- diamond cubic Si [Fd-3m], Au on Si's site next to interstitial Fe, charge +1, spin 1, about Cs symmetry, nucleus: Au with 4 Si at 2.33 to 2.49 Å and 1 Fe at 2.59 Å, part of the defect, 2.59 Å from the atom with the most spin: DD-PBE0 on HSE06 geometries (remark: transition-metal guests' couplings missed their lab check; may be spin-contaminated; the orbital term is left out, and may be large) isotropic HFCC of gold-197 29.2 MHz, axial hyperfine constant b of the ¹⁹⁷Au nucleus (where A∥ = a + 2b) -4.55 MHz